First-principles data

Formula & Space group & Case & Functional & Remark & γ$_{surf}$ [J/m^2] \\
\hline
TiV$_2$WN$_2$(100) surface & Imm2 & 7.9 Å thick film & SCAN+rVV10 & doubtful: it includes the strain energy of another functional's geometry & 2.43 \\